Simulation summary

crystal & symmetry & case & theory & substitution energy [eV] \\
\hline
A15 Mo3Pt & #223 & platinum-site tin, substitution level 1/8 & DFT-PBEsol & 0.6 \\